First-principles data

Within r2SCAN, S at the Σ7 (21-30) symmetric tilt boundary about [0001] in hcp Ru (1.64 at/nm² of solute) (remark: this method missed its lab check) is found to have a minimum segregation energy over all sites, relative to the most stable bulk Ru site (negative if bound) of -2.45 eV.